Formula & Symmetry & Method & Remark & Result \\
\hline
GaSr$_2$Ge & P2$_1$/m & r²SCAN & - & volume-normalized absorption cross section of a small nanosphere in water (400–700 nm) 14 μm²/μm³; volume-normalized absorption cross section of a small nanosphere in water (700–1350 nm) 5.1 μm²/μm³ \\
C$_{10}$H$_{12}$Cl$_2$CuN$_4$O$_2$ & P$\bar{1}$ & r2SCAN+rVV10 shifted to the HSE06 gap & - & refractive index extrapolated to infinite wavelength 1.77; electronic dielectric constant 3.13; refractive index at 589 nm 1.81; Δn (long-wavelength limit) 0.277; 589 nm birefringence 0.299; Abbe number 26 \\
Hg$_2$P$_2$O$_7$·2H$_2$O & P$\bar{1}$ & HSE06 & - & calculated E$_{gap}$ 3.77 eV \\
La6ZnSi2 & Immm & r²SCAN & - & reflectance (λ = 450 nm) 54 %; reflectance (λ = 550 nm) 60 %; reflectance (λ = 633 nm) 58 %; reflectance (λ = 650 nm) 58 % \\
GaCo$_4$ & P$\bar{1}$ & r²SCAN & - & elastic stiffness C24 3.8 GPa; elastic stiffness C25 45.4 GPa; elastic stiffness C26 -3.4 GPa; elastic stiffness C34 -1.9 GPa; elastic stiffness C35 -4.6 GPa; elastic stiffness C36 -9.3 GPa \\
Tl$_2$K$_2$RbCl$_5$ & Immm & HSE06 & - & calculated E$_{gap}$ 4.30 eV \\
Am$_2$PuO$_6$ & P$\bar{3}$m1 & r2SCAN+U & - & n(Pu 6d) per atom summed over filled states 1.3; centroid of the occupied Pu 6d PDOS (E$_F$ = 0) -4.31 eV; n(Pu 5f) per atom summed over filled states 4.7; centroid of the occupied Pu 5f PDOS (E$_F$ = 0) -1.94 eV; n(Am 6d) per atom summed over filled states 1.2; centroid of the occupied Am 6d PDOS (E$_F$ = 0) -4.24 eV \\
KTl2NdBr6 & R3 & r2SCAN+rVV10 & 4f levels left out & E$_{hull}$ 71 meV/atom; density 4.72 g/cc; formation energy per atom including spin-orbit coupling -1.580 eV per atom \\
ReHgK$_2$Cl$_8$ & P2/m & r2SCAN+rVV10 & - & hole effective mass at 19 degrees from the direction perpendicular to the bc plane 8.8 m0; m* of holes at 19° from the c-axis 31 m0 \\
SrLiSeI & R$\bar{3}$m & r2SCAN+rVV10 & - & electron DOS effective mass 1.6 m0; effective density of states in the conduction band at 300 K 4.9e+19 cm^-3; splitting between the lowest and second-lowest conduction bands 0.16 eV; hole effective mass m$_h$* 1.5 m0; DOS effective mass m*$_{DOS}$ (holes) 2.8 m0; effective density of states in the valence band at 300 K 1.2e+20 cm^-3 \\
Na3POSe3 & Cmc21 & r²SCAN & - & volume per atom 22.8 A^3/atom \\
Ga$_2$Ir$_2$MgCa & P$\bar{3}$m1 & r²SCAN & - & reflectance (λ = 450 nm) 55 %; reflectance (λ = 550 nm) 57 %; reflectance (λ = 633 nm) 63 %; reflectance (λ = 650 nm) 64 % \\